With DFT-HSE06, we obtain for the (0001) surface of hexagonal WSi2 [P6422] (11.1 Å film) a calculated band gap Eg of 0.00 eV. As measured, WSi2 (hexagonal, P6222) has a band gap of 0.4 eV (film, resistivity vs temperature).